Relaxed structures from a DFT study of the aqueous oxidation of the Si-C bond of Si(OSiH3)(OH)2-CH3 (a cluster model of a low-k organosilicate) by peracetic acid; 3 further explicit waters, multistep oxidation

They can include metastable forms and fragments. Learned potentials proposed many of the starting structures.

The reactants' complex (3 C, 18 H, 9 O and 2 Si atoms, singlet), relaxed in B3LYP-D4 in a continuum of water:
32
pbc="F F F"
O -0.089 -1.003 -0.938
Si 0.992 -0.008 -1.709
O 1.488 1.178 -0.679
O 0.147 0.647 -2.945
Si -1.27 1.22 -3.552
C 2.475 -0.919 -2.302
O -2.313 -0.043 0.13
O -2.285 -0.785 1.352
C -1.697 -0.12 2.373
C -1.709 -0.953 3.617
O -1.219 0.99 2.266
O 2.258 0.14 1.807
O -0.489 2.725 0.233
O 0.948 -2.186 1.215
H 0.256 -1.506 -0.143
H 0.783 1.809 -0.356
H -1.015 1.719 -4.923
H -2.282 0.137 -3.592
H -1.773 2.328 -2.702
H 3.008 -1.374 -1.452
H 2.186 -1.722 -2.998
H 3.17 -0.24 -2.82
H 2.086 0.572 0.939
H -0.675 -1.281 3.81
H -2.032 -0.324 4.459
H -2.357 -1.832 3.52
H -1.493 -0.398 -0.335
H 3.222 0.064 1.866
H -1.154 2.858 -0.46
H -0.899 2.096 0.867
H 1.447 -1.402 1.557
H 0.284 -2.385 1.892

The products' complex (3 C, 18 H, 9 O and 2 Si atoms, singlet), relaxed in B3LYP-D4 in a continuum of water:
32
pbc="F F F"
O 0.001 -1.23 -0.743
Si 1.393 -0.851 0.024
O 1.587 -1.62 1.441
O 2.635 -1.276 -0.923
Si 3.515 -0.949 -2.28
C 2.296 1.574 0.947
O 1.347 0.784 0.221
O -2.808 1.525 0.162
C -2.906 0.418 0.854
C -4.07 0.371 1.797
O -2.093 -0.51 0.758
O -0.696 -1.689 2.877
O -0.696 1.953 -1.218
O -0.504 0.006 -3.199
H -0.829 -0.924 -0.29
H 0.789 -1.675 2.035
H 4.243 -2.18 -2.658
H 4.477 0.142 -1.994
H 2.608 -0.536 -3.38
H 1.958 2.618 0.92
H 3.293 1.505 0.484
H 2.358 1.239 1.994
H -0.672 1.384 -2.023
H -4.968 0.793 1.323
H -3.829 0.999 2.671
H -4.253 -0.657 2.133
H -0.989 -2.591 3.078
H -1.344 -1.35 2.221
H 0.068 1.631 -0.684
H -1.947 1.601 -0.405
H -0.283 -0.575 -2.438
H 0.32 0.07 -3.706

An intermediate (3 C, 18 H, 9 O and 2 Si atoms, singlet), relaxed in B3LYP-D4 in a continuum of water:
32
pbc="F F F"
O 1.353 -1.397 0.372
Si 0.304 0.149 -0.141
O -0.205 0.18 1.453
O -0.478 -0.886 -1.162
Si -1.411 -1.054 -2.494
C 1.847 1.064 -0.653
O -0.689 1.611 -0.624
O -2.105 1.373 -0.761
C -2.829 1.679 0.329
C -4.296 1.57 0.047
O -2.333 2.002 1.394
O 2.282 -2.741 -1.74
O 3.322 -1.006 2.102
O 1.576 0.495 3.54
H 2.118 -1.269 1.011
H -0.847 0.898 1.624
H -1.34 0.14 -3.371
H -0.91 -2.229 -3.252
H -2.821 -1.304 -2.109
H 2.302 0.548 -1.514
H 1.66 2.109 -0.938
H 2.584 1.049 0.165
H 2.566 -2.111 -2.422
H -4.771 1.001 0.859
H -4.718 2.588 0.05
H -4.494 1.096 -0.922
H 1.704 -1.907 -0.412
H 1.568 -3.247 -2.16
H 2.804 -0.45 2.74
H 3.553 -1.811 2.59
H 0.912 0.423 2.812
H 1.796 1.438 3.588

A reactant or product on its own (1 C, 8 H, 4 O and 2 Si atoms, singlet), relaxed in B3LYP-D4 in a continuum of water:
15
pbc="F F F"
C -0.431 1.083 1.891
O -0.939 1.291 0.569
Si -0.337 0.628 -0.795
O 1.136 1.207 -1.205
O -1.375 0.984 -2.002
O -0.146 -0.967 -0.599
Si 0.815 -2.288 -0.39
H -1.103 1.589 2.597
H 0.581 1.505 1.991
H -0.399 0.008 2.133
H 1.246 2.16 -1.342
H -2.324 0.846 -1.867
H 0.131 -3.214 0.542
H 2.122 -1.877 0.175
H 1.023 -2.955 -1.697
